First-principles data

ZrNiGe2(100) (space group Pmn21), 7.8 Å thin film | r²SCAN (remark: doubtful: it includes the strain energy of another functional's geometry) | surface energy σ 1.26 J/m²